Computed values

Calculations on ordered RbTe0.5Se0.5S2 in P1, #1 (ε_[001] = -1.2%, uniaxial) with HSE06 yield a d_max from Te to its first coordination shell of 2.872 Å and a mean transverse strain ε_trans of 0.522 %.

Calculations on Sc2Te3 in Fddd, #70 with HSE06 yield a d_max from Te to its first coordination shell of 2.954 Å.

Calculations on Mg4HgPbSe4Te2 in Cm, #8 ((010)-plane biaxial strain: +3%) with HSE06 yield a d_max from Te to its first coordination shell of 3.171 Å and a relative change in the (010) interplanar spacing of -3.236 %.

Calculations on AcLaTl2Te3Se in C2/m, #12 ((001)-plane biaxial strain: +0.5%) with HSE06 yield a d_max from Te to its first coordination shell of 3.501 Å and a relative change in the (001) interplanar spacing of -0.455 %.

With HSE06, we obtain for Rb2CuAgHfTe4 in C222 (at 1 GPa) a d_max from Te to its first coordination shell of 2.819 Å and a dilatation ΔV/V of -4.424 %.

Calculations on BaAg2SnSe3Te in P1, #1 ((001)-plane biaxial strain: -3%) with r²SCAN yield a d_max from Te to its first coordination shell of 3.029 Å and a relative change in the (001) interplanar spacing of 2.214 %.

With r²SCAN+D3(BJ), we obtain for HfZr2STe5 in Cm, #8 ((001)-plane biaxial strain: -0.5%) a d_max from Te to its first coordination shell of 2.928 Å and a relative change in the (001) interplanar spacing of 0.332 %.

With HSE06, we obtain for ordered Cu2GeTe0.5S0.5Se2 in Cm, #8 ((010)-plane biaxial strain: -2%) a d_max from Te to its first coordination shell of 2.617 Å and a relative change in the (010) interplanar spacing of 1.631 %.

Calculations on BeZnSeTe in Pmm2 (-2% biaxial strain in the (010) plane) with r²SCAN yield a d_max from Te to its first coordination shell of 2.567 Å and a relative change in the (010) interplanar spacing of 1.297 %.

Calculations on Cu3AsTe4 in Pmn21, #31 with r²SCAN yield a d_max from Te to its first coordination shell of 2.696 Å.

Calculations on As2Te5 in C2/m, #12 ((100)-plane biaxial strain: -1%) with r²SCAN+D3(BJ) yield a d_max from Te to its first coordination shell of 2.986 Å.

Calculations on Cu2CdSnSeTe3 in Cm, #8 (ε_[100] = -1%, uniaxial) with r²SCAN yield a d_max from Te to its first coordination shell of 2.835 Å and a mean transverse strain ε_trans of 0.311 %.

With r²SCAN+D3(BJ), we obtain for Te2O3F2 in P-1, #2 (ε_[100] = +2.4%, uniaxial) a d_max from Te to its first coordination shell of 2.485 Å and a mean transverse strain ε_trans of -0.612 %.

Calculations on ordered Rb2Te0.5S0.5Se2 in Cm, #8 ((100)-plane biaxial strain: +1.6%) with HSE06 yield a d_max from Te to its first coordination shell of 2.541 Å.

With r²SCAN, we obtain for La2YBiTe2 in Imm2, #44 (ε_[001] = +2.4%, uniaxial) a d_max from Te to its first coordination shell of 3.311 Å and a mean transverse strain ε_trans of -0.796 %.

Calculations on Ag2Te2Se in C2/m, #12 ((001)-plane biaxial strain: -1.5%) with r²SCAN yield a d_max from Te to its first coordination shell of 2.880 Å and a relative change in the (001) interplanar spacing of 1.718 %.

Calculations on Bi2TeO6 in Cmce (-1% uniaxial strain along [010]) with r²SCAN yield a d_max from Te to its first coordination shell of 1.959 Å and a mean transverse strain ε_trans of 0.213 %.

With r²SCAN, we obtain for ordered HgSe0.125Te0.875 in Pmm2, #25 ((001)-plane biaxial strain: -2.4%) a d_max from Te to its first coordination shell of 2.851 Å and a relative change in the (001) interplanar spacing of 3.336 %.

With r²SCAN+D3(BJ), we obtain for ordered CuSbSe0.75S0.25Te in Pm, #6 ((001)-plane biaxial strain: -1%) a d_max from Te to its first coordination shell of 2.620 Å and a relative change in the (001) interplanar spacing of 0.862 %.

With HSE06, we obtain for MgPb3TeS2Se in P1, #1 (at 1 gigapascals) a d_max from Te to its first coordination shell of 3.301 Å and a dilatation ΔV/V of -3.213 %.

With r²SCAN+D3(BJ), we obtain for W3ZrS6Te2 in Imm2, #44 (ε_[001] = +2%, uniaxial) a d_max from Te to its first coordination shell of 2.743 Å and a mean transverse strain ε_trans of -0.338 %.

Calculations on ordered AgSn0.5Si0.5Te2 in P1, #1 (ε_[010] = +3%, uniaxial) with PBEsol yield a d_max from Te to its first coordination shell of 3.251 Å and a mean transverse strain ε_trans of -1.053 %.

With r²SCAN, we obtain for Sn2Pb2GeSTe4 in Imm2, #44 a d_max from Te to its first coordination shell of 3.476 Å.

Calculations on C2H6Cl5TaTe in Cmc21 with HSE06+D3 yield a d_max from Te to its first coordination shell of 2.122 Å.

Calculations on HfSnS2Te2 in Imma, #74 ((001)-plane biaxial strain: +1.2%) with r²SCAN yield a d_max from Te to its first coordination shell of 2.922 Å and a relative change in the (001) interplanar spacing of -1.230 %.

Calculations on Ga2As2Se3Te3 in P2/m (-1% uniaxial strain along [010]) with r²SCAN (remark: doubtful) yield a d_max from Te to its first coordination shell of 2.906 Å.

Calculations on ordered Hf0.8Zr0.2S1.6Te0.4 in C2/m, #12 (at 1 gigapascals) with r²SCAN+D3(BJ) yield a d_max from Te to its first coordination shell of 2.857 Å and a dilatation ΔV/V of -4.220 %.

With r²SCAN+D3(BJ), we obtain for C12H8N2Te4 in P-1, #2 a d_max from Te to its first coordination shell of 2.064 Å.

With r²SCAN, we obtain for Ge2SnTe4 in C2/m, #12 ((001)-plane biaxial strain: -1.6%) a d_max from Te to its first coordination shell of 3.104 Å and a relative change in the (001) interplanar spacing of 1.662 %.

Calculations on BiPTe2S4 in P1, #1 with PBEsol yield a d_max from Te to its first coordination shell of 2.750 Å.

With HSE06, we obtain for PbCd2STe2 in Imm2 (+1% biaxial strain in the (001) plane) a d_max from Te to its first coordination shell of 3.121 Å and a relative change in the (001) interplanar spacing of -1.454 %.

Calculations on AsTe2 in C2/m (-3% uniaxial strain along [100]) with rev-vdW-DF2 yield a d_max from Te to its first coordination shell of 2.956 Å and a mean transverse strain ε_trans of 1.470 %.